Computed values

1. clean m-HfO2(-111), surface Hf atom (bonded to 5 O, and to Cl of the adsorbate; 0.9 Å below the adsorbate-free surface's top heavy atom; one of 2 alike) beside the adsorbed product of the step HfCl3* → HfCl2* + Cl* (earlier: HfCl4 dissociates at its bond to Cl), surface coverage 0.76 nm⁻²: r2SCAN+rVV10 (remark: the product may have lower forms) shortest Hf-O bond distance 2.04 angstrom, longest Hf–O bond length 2.25 angstrom, r(Hf_surf–Cl_ads) 2.38 angstrom